{"formula": "MgZn4CdO6", "sg": "C2", "xc": "PBEsol", "hole mass (harmonic mean over directions) [m_e]": 0.420, "energy of mixing from MgZn5O6 and MgCd5O6 in the C2 structure [meV/atom]": 8.897}
{"formula": "GaAl₅Sb₅As", "sg": "Pm", "xc": "PBE", "hole mass (harmonic mean over directions) [m_e]": 0.160}
{"formula": "BaCaPb2Ti4O12", "sg": "Amm2", "xc": "PBE", "remark": "doubtful", "hole mass (harmonic mean over directions) [m_e]": 1.467}
{"formula": "Sc₂Ga₂SiO₈", "sg": "C2/m", "xc": "PBEsol", "remark": "doubtful", "hole mass (harmonic mean over directions) [m_e]": 2.595}
{"formula": "La3YAl4O12", "sg": "Im-3m", "xc": "r2SCAN", "remark": "doubtful", "hole mass (harmonic mean over directions) [m_e]": 0.872}
{"formula": "BiSbSTe₂", "sg": "R3m", "xc": "PBE+D3(BJ)", "hole mass (harmonic mean over directions) [m_e]": 0.135, "shear modulus (Hill average) [GPa]": 24.55, "Young's modulus (Hill average) [GPa]": 61.20, "elastic constant C11 [GPa]": 83.62, "elastic constant C12 [GPa]": 23.71}
{"formula": "Na₅Li₃O₄", "sg": "P-43m", "xc": "mBJ", "remark": "doubtful", "hole mass (harmonic mean over directions) [m_e]": 3.106}
{"formula": "HfZrGe₂O₈", "sg": "P422", "xc": "revTPSS", "remark": "doubtful", "hole mass (harmonic mean over directions) [m_e]": 2.041}
{"formula": "Mg₂Cd₂HgTeSe₄", "sg": "C2", "xc": "vdW-DF-cx", "hole mass (harmonic mean over directions) [m_e]": 0.276}
{"formula": "Mg₂Zn₂Sn₃GeO₁₂", "sg": "R3", "xc": "PBE", "remark": "doubtful", "hole mass (harmonic mean over directions) [m_e]": 2.378}
{"formula": "In4TeSSe2", "sg": "Cm", "xc": "r2SCAN+rVV10", "hole mass (harmonic mean over directions) [m_e]": 0.179}
{"formula": "Sc₄Sb₃AsSe₈Te₄", "sg": "R3m", "xc": "r2SCAN+D3(BJ)", "hole mass (harmonic mean over directions) [m_e]": 0.265, "energy of mixing from ScSbSe2Te and ScAsSe2Te in the R3m structure [meV/atom]": -1.480}